First-principles data

With r²SCAN+rVV10, we obtain for Pb3SnTe4 (Pm-3m) an energy of mixing from PbTe and SnTe in the Fm-3m structure of 5.333 meV/atom. With OFR2, we obtain for WNb2Si6 (C222) (on the lattice of V2WSi6) a density of states within about 0.2 eV of the Fermi level of 0.300 states/eV per atom. Calculations on AlW3Nb4 (Pmmm) with MACE-MPA-0 (machine-learned potential) (remark: without LO-TO splitting) yield a highest zone-center phonon of 308 cm-1. With DFT-PBEsol, we obtain for In4Ca2SO7 (R3m) a volume of 15.0 Å³/atom.